Simulation summary

MgLa2SiO6 [I4/m] by rMS-RPBEl => formation energy -3.0 eV per atom
Co4Ga3Sn [R-3m], neutral Co vacancy (next to 6 Co, 7 Ga and 1 Sn), 32-atom cell by r²SCAN+rVV10 (remark: doubtful: the run may have ended in a false, metastable or unconverged electronic or spin state) => density of states within about 0.4 eV of the Fermi level 0.437 states/eV per atom, spin polarisation near the Fermi level 1.23 %, net spin moment of the cell 9.616 μB, largest spin moment on one atom 0.929 μB
Pd5Zn [P-62m], neutral Pd vacancy (next to 9 Pd and 3 Zn), 36-atom cell by PBEsol => density of states within about 0.4 eV of the Fermi level 1.220 states/eV per atom
Co$_{2}$FeNi$_{6}$ [No. 2] by EAM (force field) => volume 11 Å³ per atom
HfTaAg [P4/nmm], Zr substituting for Ta, 1 in 8 by optB88-vdW (remark: doubtful: it includes the strain energy of another functional's geometry) => substitution energy 0.2 eV
NbMo3S2Se6 [Cm] by r²SCAN+D3(BJ) => density of states within about 0.4 eV of the Fermi level 0.276 states/eV per atom
Mg$_{4}$PtPdGe$_{2}$(11$\bar{2}$0) slab [No. 187], 10.9 Å thick layer by r²SCAN => work function 4.2 eV
UPdIn [P31m], neutral In-on-Pd antisite (next to 6 In and 3 U), 27-atom cell by rVV10 => density of states within about 0.4 eV of the Fermi level 1.685 states/eV per atom, spin polarisation near the Fermi level 68.74 %, net spin moment of the cell 22.5 μB, largest spin moment on one atom 2.209 μB
NdSBr [No. 14] by PBEsol => formation energy -2.1 eV per atom
CaMgW$_{2}$O$_{8}$ [No. 82] by M06-SX => calculated band gap 5.9 eV
CaPb$_{4}$TeSe$_{4}$ [No. 87] by PBEsol => energy of mixing from CaPb4Te5 and CaPb4Se5 in the I4/m structure 15.28 meV/atom
GaAl$_{2}$In$_{2}$BP$_{6}$ [No. 8] by PET-MAD-S 1.6+D3(BJ) (machine-learned potential) => shear modulus (Hill average) 47.01 GPa, Young's modulus (Hill average) 119.0 GPa, highest zone-centre vibration of the computed cell 657.1 cm⁻¹, Poisson's ratio (Hill average) 0.266, Vickers hardness (empirical estimate) 7.098 GPa, longitudinal speed of sound in a polycrystal 6.245 km/s
Al$_{2}$AsBi [No. 122], neutral As$_\text{i}$ center, supercell size: 32 atoms, reference: pure elements by mBEEF (remark: doubtful: it includes the strain energy of another functional's geometry) => formation energy 2.6 eV
Mn$_{2}$CoZn(110) slab [No. 216], 8.0 Å thick layer by PBEsol+DMFT => largest lasting moment of a d shell in the paramagnet 3.634 μB, largest instantaneous moment of a d shell 3.761 μB
LaYPd$_{4}$Al$_{2}$ [No. 187], neutral Pd$_\text{i}$ center, supercell size: 32 atoms, reference: pure elements by PBEsol => formation energy -0.5 eV
Hf$_{4}$TiV$_{2}$N$_{7}$ [No. 160], Zr$_\text{Hf}$ center (site 4 of 4), 25% Zr-doped by AM05 (remark: not the ground state; doubtful) => density of states within about 0.4 eV of the Fermi level 0.482 states/eV per atom